DFT results

According to r2SCAN with HSE06 band edges, the a-HfO2–largely disordered Ca3Ni interface, with 4.5 interfacial O atoms per nm² (remark: a learned potential made the glass; doubtful) has a p-type Schottky barrier height of 4.70 eV.